First-principles data

* ordered In0.5Ga0.25Al0.25As (Cm, No. 8): PET-OMAD-S (machine-learned potential) bulk modulus 59 GPa
* FeNiB2 (P2_1/m, No. 11), (010) face, 4.5 Å thick: DFT-LDA (remark: doubtful) density of states within about 0.2 eV of the Fermi level 0.662 states/eV per atom
* In6Se5S (Cm, No. 8): PET-OMat-S+D3(BJ) (machine-learned potential) (remark: without LO-TO splitting) top optical phonon 273 cm⁻¹
* ordered PdSi0.25Ge0.75 (Pm, No. 6): DFT (PBE) density of states within about 0.4 eV of the Fermi level 0.267 states/eV per atom
* Na2SrCdSb2 (Pmc21): r2SCAN meta-GGA volume 30 Å³ per atom
* TaW2MoS8 (P3m1, No. 156), neutral sulfur-on-tungsten antisite defect (S_W) (site 2 of 2), calculated in a cell of 36 atoms: PBE+D3(BJ) mean outward shift of the defect site's first shell of neighbours 0.054 Å, largest shift of a host atom 0.103 Å
* ordered PbSe0.5Te0.5 (C2/m, No. 12): DFT (PBEsol) lattice constant a 14.71 Å, lattice constant b 4.431 Å, lattice constant c 7.650 Å, density 8.395 g/cm³, mean distance to the nearest neighbour 3.100 Å, β of the conventional cell 99.88 °
* SeS3 (Im-3m, No. 229): rev-vdW-DF2 bulk modulus 82 GPa